4H-SiC (space group P6₃mc), Be-for-Si substitution complexed with an interstitial F atom, charge-state-specific ground-state geometry by DD-r2SCAN (remark: not checked against measurements) → relaxation volume (charge -1, Fermi level at the valence band top) 8.2 Å³, relaxation volume (charge -1, Fermi level at the conduction band bottom) 7.7 Å³, slope of the formation energy with tensile biaxial strain in the (001) plane (charge -1, Fermi level at the valence band top) 7 meV/%, slope of the formation energy with tensile strain under uniaxial stress along [100] (charge -1, Fermi level at the valence band top, minimum over orientations) -5 meV/%, slope of the formation energy with tensile strain under uniaxial stress along [100] (charge -1, Fermi level at the valence band top, maximum over orientations) 18 meV/%
Si, Ag at a substitutional site complexed with an interstitial H atom, charge-state-specific ground-state geometry by DD-r2SCAN → relaxation volume (charge -1, Fermi level at the valence band top) 9.1 Å³, relaxation volume (charge -1, Fermi level at the conduction band bottom) 11.8 Å³, slope of the formation energy with tensile biaxial strain in the (001) plane (charge -1, Fermi level at the valence band top, minimum over orientations) -79 meV/%, slope of the formation energy with tensile biaxial strain in the (001) plane (charge -1, Fermi level at the valence band top, maximum over orientations) -64 meV/%, slope of the formation energy with tensile strain under uniaxial stress along [110] (charge -1, Fermi level at the valence band top, minimum over orientations) -82 meV/%, slope of the formation energy with tensile strain under uniaxial stress along [110] (charge -1, Fermi level at the valence band top, maximum over orientations) 23 meV/%
ZrSiO₄ (space group I4₁/amd), F-for-O substitution complexed with the Si vacancy, charge-state-specific ground-state geometry by r²SCAN (remark: not checked against measurements) → relaxation volume (charge 0) 2.7 Å³
ordered Hf₀.₅Zr₀.₅O₂ (space group Pc), Al-for-Zr substitution complexed with a Ta-for-Hf substitution, ordered alloy, ground-state structure in each charge state by HSE06 (remark: not checked against measurements) → relaxation volume (charge -2, Fermi level at the valence band top) 1.3 Å³, relaxation volume (charge -2, Fermi level at the conduction band bottom) -2.2 Å³, slope of the formation energy with tensile biaxial strain in the (001) plane (charge -2, Fermi level at the valence band top) -25 meV/%, slope of the formation energy with tensile strain under uniaxial stress along [100] (charge -2, Fermi level at the valence band top) -2 meV/%
monoclinic HfO₂, N-for-O substitution complexed with a S-for-O substitution, charge-state-specific ground-state geometry by HSE06 (remark: not checked against measurements) → relaxation volume (charge -1, Fermi level at the valence band top) 6.4 Å³, relaxation volume (charge -1, Fermi level at the conduction band bottom) 6.3 Å³, slope of the formation energy with tensile biaxial strain in the (001) plane (charge -1, Fermi level at the valence band top) -339 meV/%, slope of the formation energy with tensile strain under uniaxial stress along [100] (charge -1, Fermi level at the valence band top) -67 meV/%
wurtzite AlN (space group P63mc), Ti on Al's site next to Zn on Al's site, in its lowest form at each charge by HSE06 (remark: not checked against measurements) → relaxation volume (charge +1, Fermi level at the valence band top) 6.7 Å³, relaxation volume (charge +1, Fermi level at the conduction band bottom) 13.7 Å³, slope of the formation energy with tensile biaxial strain in the (001) plane (charge +1, Fermi level at the valence band top) -114 meV/%, slope of the formation energy with tensile strain under uniaxial stress along [100] (charge +1, Fermi level at the valence band top, minimum over orientations) -43 meV/%, slope of the formation energy with tensile strain under uniaxial stress along [100] (charge +1, Fermi level at the valence band top, maximum over orientations) -39 meV/%
α-Al₂O₃ (space group R3̄c), C-for-O substitution complexed with a Zn-for-Al substitution, charge-state-specific ground-state geometry by HSE06 (remark: not checked against measurements) → relaxation volume (charge +2, Fermi level at the valence band top) 11.1 Å³, relaxation volume (charge +2, Fermi level at the conduction band bottom) 27.5 Å³
Ta₂C (space group P3̄m1), N at a vacancy trap on the C sublattice, N in 6-fold Ta coordination by r²SCAN (remark: rough, from a coarse k-mesh) → relaxation volume -1.1 Å³
GaN, Fe-for-Ga substitution complexed with a Li-for-Ga substitution, charge-state-specific ground-state geometry by r²SCAN (remark: not checked against measurements) → relaxation volume (charge -2, Fermi level at the valence band top) 2.2 Å³, relaxation volume (charge -2, Fermi level at the conduction band bottom) -9.3 Å³, slope of the formation energy with tensile biaxial strain in the (001) plane (charge -2, Fermi level at the valence band top) -3 meV/%, slope of the formation energy with tensile strain under uniaxial stress along [100] (charge -2, Fermi level at the valence band top, minimum over orientations) -5 meV/%, slope of the formation energy with tensile strain under uniaxial stress along [100] (charge -2, Fermi level at the valence band top, maximum over orientations) 1 meV/%
WSi2 (space group I4/mmm), interstitial C, most stable site, C next to 3 Si and 2 W by r²SCAN (remark: rough, from a coarse k-mesh) → relaxation volume 9.8 Å³
MoN (space group Pnma), Ar at a vacancy trap on the Mo sublattice, Ar coordinated by 6 N and 8 Mo by r²SCAN (remark: rough, from a coarse k-mesh) → relaxation volume 9.0 Å³
monoclinic ZrO₂, vanadium-for-Zr substitution, charge-state-specific ground-state geometry by r²SCAN (remark: not checked against measurements) → relaxation volume (charge +1, Fermi level at the valence band top) -3.6 Å³, relaxation volume (charge +1, Fermi level at the conduction band bottom) -3.5 Å³, slope of the formation energy with tensile biaxial strain in the (001) plane (charge +1, Fermi level at the valence band top) 200 meV/%, slope of the formation energy with tensile strain under uniaxial stress along [100] (charge +1, Fermi level at the valence band top) 64 meV/%